Computed values

Calculations on an In atom (bonded to 5 O; to 6 O without the defect; 2.10 Å from the defect) at an O vacancy (charge +2; the missing O was bonded to 3 In and 1 Zn; nearest metals In at 2.1 Å, Zn at 2.2 Å, In at 2.4 Å, In at 2.9 Å and Ga at 3.0 Å) in amorphous InGaZnO<sub>4</sub> with LAK on r2SCAN geometries (remark: such values missed their lab check, which had only other elements; a learned potential made the glass) yield a ¹¹⁵In nuclear quadrupole coupling constant (C_Q) of 128 MHz. With r2SCAN, we obtain for an In atom (bonded to 6 O; 2.67 Å from the defect) at interstitial H (charge +1; as a hydroxyl; nearest metals In at 2.5 Å, In at 2.6 Å, In at 2.7 Å, In at 2.8 Å and In at 3.0 Å) in amorphous In<sub>2</sub>O<sub>3</sub> (remark: such values missed their lab check, which had only other elements; a learned potential made the glass; the sign means little, as η is near 1) a ¹¹⁵In nuclear quadrupole coupling constant (C_Q) of -158 MHz and an electric field gradient asymmetry parameter of 0.90.